{"compound": "2H-GaAs", "method": "PET-OMAD-S+D3(BJ) (machine-learned potential)", "wavenumber of the lowest-lying optical phonon at the Brillouin zone centre (negative if imaginary) [cm⁻¹]": 46.88}